Calculated properties

Task: estimate the ωB97X-D3(BJ) result for the reactant complex of the gas-phase ligand exchange CuI + Si2H6 → CuH + SiH3SiH2I (singlet).
Answer: Cu–I distance (bond broken in the reaction) 2.38 Å, Mayer bond order of the Cu–I bond broken in the reaction 1.06, Si–H distance (bond broken in the reaction) 1.57 Å, Mayer bond order of the Si–H bond broken in the reaction 0.57, Cu–H separation for the bond created by the reaction 1.63 Å and copper-hydrogen bond order from Mayer analysis for the bond that the reaction forms 0.36